DFT results

MgBe3O4 (I-42m, tetragonal), -0.5% isotropic strain within the (100) plane by PBE0 → calculated band gap 8.49 eV